Simulation summary

1. trigonal HfZr3N4 in P-3m1: DFT-PBEsol lattice constant a 3.153 Å, lattice constant c 21.71 Å